First-principles data

Cd3 S5 Se1 Zn3 (#156)
functional: WC
conduction-band effective mass: 0.12 m_e

Sn2OH2 (C2/m), +1.5% biaxial strain in the (010) plane
functional: r2SCAN meta-GGA
conduction-band effective mass: 0.74 m_e

PbGeI4 (C2/m)
functional: GLLB-SC
conduction-band effective mass: 0.51 m_e

Ca1 Mo1 O6 Ti1 (#149)
functional: LAK
conduction-band effective mass: 2.59 m_e